First-principles data

Q: What does DD-RSH-CAM with spin-orbit coupling give for W2V2O11 in C2/m, #12?
A: The theoretical excess of the least direct gap over the band gap by DD-RSH-CAM is 0.23 eV.

Q: What does r2SCAN+rVV10 give for GeSb2Te5 in C2/m, #12 (remark: with most of the surface rearranged)?
A: The mean surface energy of the equilibrium shape is 0.16 J/m², the share of the equilibrium shape on its main form of face is 43 %, the flatness of the equilibrium shape is 1.06, the elongation of the equilibrium shape is 1.03 and the formation energy of a 5 nm particle is 0.054 eV per atom.

Task: estimate the RPBE result for Ba2La2Cu5Au in P-3m1 (compare: mixture).
Answer: band gap in RPBE 0.00 eV

Task: estimate the r2SCAN meta-GGA result for a (01-12)-oriented surface of Ho3As5O12 in R3, #146.
Answer: surface energy 0.80 J/m²